Computed values

ilmenite-type TiSnO3 (R-3) was studied in r²SCAN+rVV10, where its avg. Bader charge (Ti) equals 2.34 e, its avg. Bader charge (Sn) equals 1.43 e and its avg. Bader charge (O) equals -1.25 e.

Ti3Mn2Cu (P4/mmm, tetragonal) was studied in r²SCAN, where its interband imaginary permittivity ε″ at 3 eV equals 16 and its interband imaginary permittivity ε″ at 5 eV equals 9.5.

Within r²SCAN shifted to the HSE06 gap, CaTiF6 (Fm-3m, cubic) is found to have a direct optical absorption onset E_onset at 10 μm⁻¹ of 7.60 eV, a linear absorption coefficient (direct transitions, 589 nm) of 0.00 per μm and an ideal PCE at 0.5 μm absorber thickness (direct transitions only) of 0.0 %.

Li4ZnH6 (Cc, monoclinic) was studied in HSE06, where its computed min. direct gap equals 5.33 eV and its computed band gap including spin-orbit coupling equals 5.17 eV.

KCu2MoBr8 (P-1, triclinic) was studied in r²SCAN+U+rVV10, where its first-neighbor distance r(Cu–Br) equals 2.44 Å, its first-neighbor distance r(Mo–Br) equals 2.60 Å and its first-neighbor distance r(K–Br) equals 3.37 Å.

Hf2Nb4C3P3 (C2/c, monoclinic) was studied in r²SCAN, where its formation energy equals -1.02 eV/atom.

Within r²SCAN+rVV10, PbBi6Te10 (R-3m, rhombohedral) is found to have a bulk elastic modulus of 31 GPa.

LiBaNpF8 (P1) was studied in r²SCAN+U, where its cell volume per atom equals 15.7 A^3/atom.

Within r²SCAN, Zr2Fe2Co15 (R-3m, rhombohedral) is found to have a density of states at the Fermi level of 0.76 per eV per atom.

BaSrCa2Pd (P4/mmm, tetragonal) was studied in r²SCAN, where its (ρλ)_max (worst transport axis) equals 29.3 ×10⁻¹⁶ Ω m².

YZrFe8B2 (P6/mmm, hexagonal) was studied in r²SCAN, where its interband imaginary permittivity ε″ at 3 eV equals 15 and its interband imaginary permittivity ε″ at 5 eV equals 6.7.

Within r²SCAN+rVV10, (NH4)2Mg3(SO4)3(OH)2·2H2O (Cmc2_1, orthorhombic) is found to have a first-neighbor distance r(H–O) of 0.97 Å, a first-neighbor distance r(N–H) of 1.02 Å, a first-neighbor distance r(S–O) of 1.47 Å and a first-neighbor distance r(Mg–O) of 2.03 Å.

Within r²SCAN, Ca6Rh2Sn (Immm, orthorhombic) is found to have an electron population outside the atomic regions per formula unit of 0.45.

CaZrSi6O15·2H2O (C2/m, monoclinic) was studied in r²SCAN, where its energy offset between the first and second valence bands equals 0.00 eV.

RaH2Cl4 (Fddd, orthorhombic) was studied in r²SCAN+rVV10, where its mh* along a equals 3.6 m_e, its hole effective mass along the c axis equals 4.8 m_e and its hole mass along the b-axis equals 5.1 m_e.

Ti3Ir2Au (P4/mmm, tetragonal) was studied in r²SCAN, where its density of states at the Fermi level equals 0.72 per eV per atom.